Calculated properties

OH-terminated α-cristobalite SiO<sub>2</sub>(101) with 4.9 single Si-OH groups per nm², band of the antisymmetric C-H stretch of CH3 bonded to Si (4 modes per cell) at the reacting site after the step O-H* + SiMe3(OEt) → O-SiMe2(OEt)* + CH4, lateral cell size 1.6 nm² by r2SCAN+rVV10 (remark: such values missed their lab check in r2SCAN+rVV10; the product may have lower forms) -> min. harmonic freq. in the band 3098 cm⁻¹, highest harmonic frequency in the band 3104 cm⁻¹